{"formula": "NbTe2", "sg": "P-6m2", "xc": "r2SCAN+rVV10", "energy per unit area required to peel a layer from the bulk [meV/Å^2]": 22.3, "E_exfol/atom [meV/atom]": 89, "IE (monolayer) [eV]": 5.19}
{"formula": "Bi₃B₅O₁₂", "sg": "Pnma", "xc": "r2SCAN+rVV10", "energy per unit area required to peel a layer from the bulk [meV/Å^2]": 70.1, "E_exfol/atom [meV/atom]": 88, "rigid-layer exfoliation energy [meV/Å^2]": 89.4}
{"formula": "MoFeCl₆", "sg": "P3̄1c", "xc": "r2SCAN+U+rVV10", "energy per unit area required to peel a layer from the bulk [meV/Å^2]": 12.5, "E_exfol/atom [meV/atom]": 51, "exfoliation energy relative to a lower-energy bulk stacking [meV/Å^2]": 12.7, "IE (monolayer) [eV]": 7.46}
{"formula": "BeBrF", "sg": "P2₁/c", "xc": "r2SCAN+rVV10", "energy per unit area required to peel a layer from the bulk [meV/Å^2]": 8.6, "E_exfol/atom [meV/atom]": 24, "rigid-layer exfoliation energy [meV/Å^2]": 10.6, "IE (monolayer) [eV]": 7.98}
{"formula": "Rh₃Ba₈O", "sg": "R3̄m", "xc": "r2SCAN+rVV10", "energy per unit area required to peel a layer from the bulk [meV/Å^2]": 32.1, "E_exfol/atom [meV/atom]": 172, "exfoliation energy relative to a lower-energy bulk stacking [meV/Å^2]": 33.6, "single-layer electronic density of states at the Fermi energy [per eV per atom]": 0.69, "single-layer work function Φ [eV]": 2.49}
{"formula": "Nb3Br8", "sg": "P-3m1", "xc": "r2SCAN+rVV10", "energy per unit area required to peel a layer from the bulk [meV/Å^2]": 16.4, "E_exfol/atom [meV/atom]": 65, "exfoliation energy relative to a lower-energy bulk stacking [meV/Å^2]": 16.6, "vacuum level shift ΔE_vac across the layer [eV]": 0.05}
{"formula": "InSbSe", "sg": "Pm", "xc": "r2SCAN+rVV10", "energy per unit area required to peel a layer from the bulk [meV/Å^2]": 15.7, "E_exfol/atom [meV/atom]": 73, "vacuum level shift ΔE_vac across the layer [eV]": 0.51, "vertical distance between the top and bottom atoms of a layer [Å]": 4.23}
{"formula": "ScTeBr", "sg": "Pmmn", "xc": "r2SCAN+rVV10", "energy per unit area required to peel a layer from the bulk [meV/Å^2]": 14.3, "E_exfol/atom [meV/atom]": 55, "IE (monolayer) [eV]": 5.37}
{"formula": "Y₂La₃Se₆", "sg": "R3̄m", "xc": "r2SCAN+rVV10", "energy per unit area required to peel a layer from the bulk [meV/Å^2]": 16.0, "E_exfol/atom [meV/atom]": 22, "exfoliation energy relative to a lower-energy bulk stacking [meV/Å^2]": 16.2, "single-layer electronic density of states at the Fermi energy [per eV per atom]": 0.38, "single-layer work function Φ [eV]": 5.20}
{"formula": "HfSbS₄", "sg": "C2/m", "xc": "r2SCAN+rVV10", "energy per unit area required to peel a layer from the bulk [meV/Å^2]": 16.6, "E_exfol/atom [meV/atom]": 65, "single-layer electronic density of states at the Fermi energy [per eV per atom]": 0.31, "single-layer work function Φ [eV]": 5.94, "vertical distance between the top and bottom atoms of a layer [Å]": 2.93}
{"formula": "HfCdCl₆", "sg": "P3̄1c", "xc": "r2SCAN+rVV10", "energy per unit area required to peel a layer from the bulk [meV/Å^2]": 11.1, "E_exfol/atom [meV/atom]": 50, "IE (monolayer) [eV]": 8.34}
{"formula": "NbCrTe₄", "sg": "P2/m", "xc": "r2SCAN+rVV10", "energy per unit area required to peel a layer from the bulk [meV/Å^2]": 21.1, "E_exfol/atom [meV/atom]": 85, "exfoliation energy relative to a lower-energy bulk stacking [meV/Å^2]": 21.3, "single-layer electronic density of states at the Fermi energy [per eV per atom]": 0.19, "band overlap energy of an isolated layer [eV]": 0.15}
{"formula": "VAlTe₂O₈", "sg": "P2₁/c", "xc": "r2SCAN+rVV10", "energy per unit area required to peel a layer from the bulk [meV/Å^2]": 35.1, "E_exfol/atom [meV/atom]": 62, "IE (monolayer) [eV]": 7.57, "single-layer electron affinity [eV]": 4.18}
{"formula": "Al₂Si₂O₉H₄", "sg": "P1", "xc": "r2SCAN+rVV10", "energy per unit area required to peel a layer from the bulk [meV/Å^2]": 32.2, "E_exfol/atom [meV/atom]": 44, "rigid-layer exfoliation energy [meV/Å^2]": 64.5, "vacuum level shift ΔE_vac across the layer [eV]": 1.90}
{"formula": "NaCl·H₂O", "sg": "Pmma", "xc": "r2SCAN+rVV10", "energy per unit area required to peel a layer from the bulk [meV/Å^2]": 53.1, "E_exfol/atom [meV/atom]": 138, "IE (monolayer) [eV]": 5.63, "single-layer electron affinity [eV]": 1.41}
{"formula": "Bi₂S₃", "sg": "R3̄m", "xc": "r2SCAN+rVV10", "energy per unit area required to peel a layer from the bulk [meV/Å^2]": 17.2, "E_exfol/atom [meV/atom]": 48, "IE (monolayer) [eV]": 6.65}
{"formula": "NaOH·H₂O", "sg": "Pbca", "xc": "r2SCAN+rVV10", "energy per unit area required to peel a layer from the bulk [meV/Å^2]": 22.3, "E_exfol/atom [meV/atom]": 34, "IE (monolayer) [eV]": 5.97, "single-layer electron affinity [eV]": 0.98}
{"formula": "TaTi₂Se₆", "sg": "P3̄1m", "xc": "r2SCAN+rVV10", "energy per unit area required to peel a layer from the bulk [meV/Å^2]": 22.6, "E_exfol/atom [meV/atom]": 81, "single-layer electronic density of states at the Fermi energy [per eV per atom]": 0.42, "single-layer work function Φ [eV]": 5.17, "vertical distance between the top and bottom atoms of a layer [Å]": 3.12}
{"formula": "Nb₄CuTe₂Se₆", "sg": "C2/m", "xc": "r2SCAN+rVV10", "energy per unit area required to peel a layer from the bulk [meV/Å^2]": 21.7, "E_exfol/atom [meV/atom]": 36, "exfoliation energy relative to a lower-energy bulk stacking [meV/Å^2]": 24.2, "single-layer electronic density of states at the Fermi energy [per eV per atom]": 0.43, "single-layer work function Φ [eV]": 5.35}
{"formula": "CaPu3Br8", "sg": "R-3m", "xc": "r2SCAN+rVV10", "energy per unit area required to peel a layer from the bulk [meV/Å^2]": 11.5, "E_exfol/atom [meV/atom]": 62, "single-layer work function Φ [eV]": 3.23, "net magnetic moment of the monolayer [μB per formula unit]": 18}
{"formula": "BiYTe₃", "sg": "R3m", "xc": "r2SCAN+rVV10", "energy per unit area required to peel a layer from the bulk [meV/Å^2]": 22.1, "E_exfol/atom [meV/atom]": 73, "vacuum level shift ΔE_vac across the layer [eV]": 1.20, "vertical distance between the top and bottom atoms of a layer [Å]": 7.33, "monolayer strain on release from the crystal [%]": 0.2}
{"formula": "GaPt₂Te₃", "sg": "P3̄m1", "xc": "r2SCAN+rVV10", "energy per unit area required to peel a layer from the bulk [meV/Å^2]": 33.3, "E_exfol/atom [meV/atom]": 151, "IE (monolayer) [eV]": 4.80}
{"formula": "VSnTe₄", "sg": "C2/m", "xc": "r2SCAN+rVV10", "energy per unit area required to peel a layer from the bulk [meV/Å^2]": 19.9, "E_exfol/atom [meV/atom]": 91, "exfoliation energy relative to a lower-energy bulk stacking [meV/Å^2]": 21.1, "single-layer electronic density of states at the Fermi energy [per eV per atom]": 0.40, "single-layer work function Φ [eV]": 5.37}
{"formula": "RhNiTe₄", "sg": "P2/m", "xc": "r2SCAN+rVV10", "energy per unit area required to peel a layer from the bulk [meV/Å^2]": 39.5, "E_exfol/atom [meV/atom]": 175, "single-layer electronic density of states at the Fermi energy [per eV per atom]": 0.33, "single-layer work function Φ [eV]": 5.02, "vertical distance between the top and bottom atoms of a layer [Å]": 2.95}